Task: estimate the DFT-PBEsol result for diffusion of the Al self-interstitial along the Σ5 (310)[001] symmetric tilt grain boundary in L12 Al3Sc (remark: not checked against measurements).
Answer: segregation energy relative to the same defect in bulk Al3Sc (negative = favourable) -2.41 eV